DFT results

| Formula | Symmetry | Theory | Remark | Result |
|---|---|---|---|---|
| ordered Ga0.2Al0.8P | I-4m2 | r²SCAN | - | ρ 2.701 g/cm³; mean NN distance 2.367 Å; lattice constant a 3.869 Å; cell parameter along the c axis 27.31 Å; mean P-site bond distance (CN = 4) 2.368 Å |
| HfGe4SiN8 | R3m | r²SCAN | without LO-TO splitting | highest-frequency Γ mode without LO–TO splitting 886 cm⁻¹ |